Calculated properties

* zinc-blende GaAs, Ga-O pair (Ga_As–O_As), charge -1, Cs symmetry, local vibrational mode: the highest of 2 found about its light atoms: r2SCAN harmonic wavenumber shift Δν on substituting ¹⁸O for ¹⁶O at the defect's oxygen site -20.4 cm-1
* wurtzite GaN [P63mc], Mn on Ga's site next to S on N's site, charge +1, Cs symmetry, local vibrational mode: the 2nd highest of 3, in a phonon gap: r2SCAN (remark: its lab check passed, but had no case like this) Δω_harm (³²S → ³⁴S, defect S atom) -8.9 cm-1